Compound & Symmetry & Method & Reflectivity at 450 nm [%] & Reflectivity at 550 nm [%] & Reflectivity at 633 nm [%] & Reflectivity at 650 nm [%] \\
\hline
monoclinic ZnZr2Si2 & No. 12 & DFT (r2SCAN) & 47 & 50 & 51 & 51 \\